DFT results

r2SCAN+rVV10 predicts that the (01-12) surface of HgGeTe in P3m1 has a surface energy per unit area of 0.4 J m⁻². r2SCAN gives the (2 0 -1) surface of SnMgAsP in Cc a surface energy per unit area of 0.7 J m⁻². r2SCAN predicts that the (1 1 0) surface of PbLi2O3 in C2/c has a surface energy per unit area of 0.8 J m⁻². r2SCAN gives the (3 1 0) surface of InRh2Y2 in P4/mbm a surface energy per unit area of 1.3 J m⁻². PBEsol gives the (11-22) surface of Hf3Ta2Ge3 in P63/mcm a surface energy per unit area of 2.2 J m⁻². r2SCAN predicts that the (01-15) surface of Sm-type Gd has a surface energy per unit area of 0.9 J m⁻². r2SCAN predicts that the (0 1 1) surface of ReW2Ti in Immm has a surface energy per unit area of 3.6 J m⁻². r2SCAN gives the (2 1 1) surface of inverse perovskite InNd3N a surface energy per unit area of 1.2 J m⁻². r2SCAN predicts that the (0 0 1) surface of Ni2SrSi2N in I4/mmm (treated as non-magnetic) has a surface energy per unit area of 1.5 J m⁻². r2SCAN+rVV10 predicts that the (10-12) surface of Nb4Ca5O15 in P-3m1 (remark: perhaps lowered by a distortion) has a surface energy per unit area of 1.1 J m⁻². r2SCAN gives the (101) surface of FeNiSi in Pnma a surface energy per unit area of 2.1 J m⁻². r2SCAN+rVV10 predicts that the (3 1 0) surface of ordered Cd0.8Zn0.2Te in I-4 has a surface energy per unit area of 0.5 J m⁻².